Computed values

Within DFT-PBEsol, the (0001) surface of hcp Ag in P63/mmc (7.0 Å film) is found to have a mean distance to the nearest neighbour of 2.854 Å, a distance between the film's outermost nuclei of 4.649 Å and a shortest distance between two atoms of 2.854 Å.
A (110) film of CdO (about 9 Å thick, with Ni for the outermost Cd) was studied in DFT-PBEsol, where its mean distance to the nearest neighbour equals 1.988 Å, its height between the outermost atoms equals 6.226 Å and its distance from a replaced site to the nearest atom of the rest of the film equals 1.833 Å.
Within DFT-PBE, the AuAg (10-10) surface in R-3m (4.2 Å film) is found to have a mean distance to the nearest neighbour of 2.837 Å, a distance between the film's outermost nuclei of 2.521 Å and a shortest distance between two atoms of 2.828 Å.
Within DFT-r2SCAN, the In3PAsSb (010) surface in Cm (4.4 Å film) is found to have a mean distance to the nearest neighbour of 2.568 Å, a distance between the film's outermost nuclei of 3.291 Å and a shortest distance between two atoms of 2.490 Å.
Within DFT-PBEsol, the BaFe2PAs (100) surface in I4mm (5.7 Å film) (remark: doubtful) is found to have a mean distance to the nearest neighbour of 2.395 Å, a distance between the film's outermost nuclei of 4.290 Å and a shortest distance between two atoms of 2.095 Å.
the 2H-AlP (10-10) surface (6.7 Å film) was studied in DFT-PBE, where its mean distance to the nearest neighbour equals 2.318 Å, its distance between the film's outermost nuclei equals 4.907 Å and its shortest distance between two atoms equals 2.275 Å.
Within PBE+D3(BJ), a two-dimensional crystal of ordered In0.5Ga0.5Se in P3m1 (1 layer) is found to have a mean distance to the nearest neighbour of 2.572 Å, a height between the outermost atoms of 5.129 Å and a lattice constant a of 3.889 Å.
the Ga2AlP2Sb (100) surface in I-4m2 (8.1 Å film) was studied in DFT-PBE, where its mean distance to the nearest neighbour equals 2.415 Å, its distance between the film's outermost nuclei equals 6.713 Å and its shortest distance between two atoms equals 2.346 Å.
The (110) surface of CoCu3 in Pmmm (4.1 Å film) was studied in DFT-PBEsol, where its mean distance to the nearest neighbour equals 2.411 Å, its distance between the film's outermost nuclei equals 2.121 Å and its shortest distance between two atoms equals 2.211 Å.
the Pt3Pd2 (100) surface in C2/m (8.0 Å film) was studied in DFT-PBEsol, where its mean distance to the nearest neighbour equals 2.670 Å, its distance between the film's outermost nuclei equals 6.926 Å and its shortest distance between two atoms equals 2.648 Å.
Within DFT-PBE, the BN (110) surface in F-43m (11.5 Å film) is found to have a mean distance to the nearest neighbour of 1.535 Å, a distance between the film's outermost nuclei of 10.25 Å and a shortest distance between two atoms of 1.460 Å.
Within DFT-PBEsol, the MnAu4 (110) surface in I4/m (4.5 Å film) is found to have a mean distance to the nearest neighbour of 2.686 Å, a distance between the film's outermost nuclei of 3.223 Å and a shortest distance between two atoms of 2.656 Å.
the AuCuIn2O4 (010) surface in C2/m (5.0 Å film) was studied in DFT-PBEsol, where its mean distance to the nearest neighbour equals 1.961 Å, its distance between the film's outermost nuclei equals 3.372 Å and its shortest distance between two atoms equals 1.823 Å.
Within DFT-r2SCAN, the (010) surface of InAl2GaAs3Sb in Cm (10.4 Å film) is found to have a mean distance to the nearest neighbour of 2.490 Å, a distance between the film's outermost nuclei of 9.057 Å and a shortest distance between two atoms of 2.415 Å.
the ZrTaC2 (110) surface in P4/mmm (4.6 Å film) was studied in DFT-PBE, where its mean distance to the nearest neighbour equals 2.206 Å, its distance between the film's outermost nuclei equals 2.309 Å and its shortest distance between two atoms equals 2.128 Å.
the GeSiN2O (001) surface in P2_1 (14.4 Å film) was studied in DFT-PBEsol, where its mean distance to the nearest neighbour equals 1.700 Å, its distance between the film's outermost nuclei equals 12.76 Å and its shortest distance between two atoms equals 1.635 Å.